Calculated properties

Compound & Symmetry & Method & Density of states within about 0.2 eV of the Fermi level [states/eV per atom] \\
\hline
rock-salt LaSb & Fm-3m, #225 & DFT-PBE & 0.135 \\